## Sn2Si3 (I-4m2), neutral Sn-on-Si antisite (site 2 of 3), 30-atom cell
DFT-r2SCAN results
computed widest band gap in the vicinity of the Fermi level: 0.232 eV
computed electronic gap between occupied and empty levels: 0.232 eV

## NaScPb2O6 (R3)
DFT-HSE06 results
computed widest band gap in the vicinity of the Fermi level: 2.014 eV
computed electronic gap between occupied and empty levels: 2.014 eV